formula & case & method & remark & result \\
\hline
In-Ga-Zn oxide (amorphous, 2:1:3 metal atomic ratio) & Zn atom (bonded to 4 O; 2.83 Å from the defect) at an O vacancy holding two H (charge +2; as one H on metal and a hydroxyl; the missing O was bonded to 2 In and 2 Zn; nearest metals In at 2.1 Å, In at 2.2 Å, Zn at 2.6 Å, Zn at 3.1 Å and Zn at 3.2 Å) & HSE06 on r2SCAN geometries & such values missed their lab check; a learned potential made the glass & ⁶⁷Zn quadrupolar coupling constant C_Q 15.6 MHz \\
hydroxylated α-Al2O3(0001), with 15.3 bridging OH per nm² & band of the Al-O stretch of OH bonded to two Al (4 modes per cell) at the reacting site after the step O-H* + MoOCl4 → O-MoOCl3* + HCl, 1.4 nm² cell & rev-vdW-DF2 & not checked against measurements; the product may have lower forms; less sure, as it couples to atoms that were held & absolute IR intensity A per cell (E-field perpendicular to the surface) 4.9 km/mol \\
individual Zn adatom at the Cu(111) B-step with triangular microfacets & - & r2SCAN+rVV10 & this method missed its lab check on barriers & hopping activation energy on the upper side of the step, on the terrace 0.050 eV; diffusion barrier for hopping along the lower step edge 0.308 eV; activation energy for hopping down over the step edge, starting at the upper edge 0.281 eV; step-edge (Ehrlich–Schwoebel) barrier for interlayer hopping, descent saddle minus terrace saddle 0.225 eV; step-descent barrier by exchange, from the upper step edge 0.207 eV; Ehrlich–Schwöbel barrier via atomic exchange (saddle-point energy at the step minus that on the terrace) 0.151 eV \\
gas-phase ligand exchange Ir(Me-amd)(CO)2 + Zn(C2H5)2 → Ir(C2H5)(CO)2 + Zn(Me-amd)(C2H5) & Me-amd: N,N'-dimethylacetamidinate & r2SCAN-D4//ωB97X-D3(BJ) & not checked against measurements & 298 K reaction enthalpy 52.6 kJ/mol \\